{"formula": "TiTaN2", "sg": "I41/amd", "case": "Si migration by the vacancy mechanism, an ordered alloy, on N's site, paired with a vacancy of N", "xc": "r2SCAN", "remark": "not checked against measurements", "vacancy–solute binding energy, positive for attraction [eV]": 0.32}
{"formula": "pentatitanium trisilicide", "sg": "#193", "case": "Mg diffusion via vacancies, substituting for Ti, as a complex with a vacant Ti site", "xc": "r2SCAN", "remark": "not checked against measurements; a structure wasn't relaxed in its final electronic state", "vacancy–solute binding energy, positive for attraction [eV]": 0.19}
{"formula": "RhAl", "sg": "Pm-3m", "case": "Zr migration by the vacancy mechanism, on Rh's site, paired with a vacancy of Rh", "xc": "PBEsol on r2SCAN geometries", "remark": "not checked against measurements; may not be converged with the cell's size", "vacancy–solute binding energy, positive for attraction [eV]": 0.30}
{"formula": "Mo3Al", "sg": "Pm-3n", "case": "Pd migration by the vacancy mechanism, on Mo's site, paired with a vacancy of Mo", "xc": "RPBE on r2SCAN geometries", "remark": "not checked against measurements", "vacancy–solute binding energy, positive for attraction [eV]": 0.97}